formula; symmetry; theory; remark; calculated band gap with SOC [eV]; lab value
SrIr4SnP2; P4/mmm; HSE06; -; 0.00; -
Mg2IrSi; P6_3/mmc; r2SCAN; -; 0.00; -
rock-salt LaSb; Fm-3m; HSE06; -; 0.00; band gap 0 eV (NaCl type, a metal, no gap)
Sc6Sb5Te; C2/m; r2SCAN+rVV10; -; 0.00; -
Cu2Au5Zn5; C2/m; r2SCAN; -; 0.00; -
LaGaBi2; P6/mmm; HSE06; -; 0.00; -
CaTlH; P4/nmm; r2SCAN; -; 0.00; -
AgAuZn2; Cm; r2SCAN; -; 0.00; -
SrAuAl3; I4mm; r2SCAN; -; 0.00; -
Ba2Pd2Au15; R-3m; r2SCAN; -; 0.00; -
NiCuAuIn; F-43m; r2SCAN; -; 0.00; -
MgSn4Se5; R-3m; HSE06; -; 0.00; -
HfTeSe; P2_1/m; r2SCAN+rVV10; -; 0.00; -
VCoIr; P6_3/mmc; r2SCAN; -; 0.00; -
Ce2UNpN6; P2_1/c; r2SCAN; -; 0.00; -
AuSnTe; Pmn2_1; HSE06; -; 0.00; -
TaNiPd6; I4/mmm; r2SCAN; -; 0.00; -
MgHfNi4; F-43m; r2SCAN; -; 0.00; -
CdPaI2F6; Cmmm; r2SCAN+rVV10; -; 0.00; -
Sc4SiTe2S; P2/m; r2SCAN; -; 0.00; -
HfTe; Pnma; HSE06; -; 0.00; -
Ti3Rh2Ir; P4/mmm; r2SCAN; -; 0.00; -
Pt2InSn; Pmmn; r2SCAN; -; 0.00; -
Sc6SnSi2Se3; C2/m; HSE06; -; 0.00; -
CuAu2ZnGa; P21/m; r2SCAN; -; 0.00; -
AgNTe2; Cmmm; HSE06; -; 0.00; -
Ho5Tl3; I4/mcm; r2SCAN; 4f levels left out; 0.00; -
La2NiSn2; C2/m; r2SCAN; -; 0.00; -
Sr2HfZrP4; P2/m; HSE06; -; 0.00; -
Hf2Ni5Cu2; C2/m; r2SCAN; -; 0.00; -
HfNi2Cu; I4/mmm; r2SCAN; -; 0.00; -
Y4RhSb; C2/c; r2SCAN; -; 0.00; -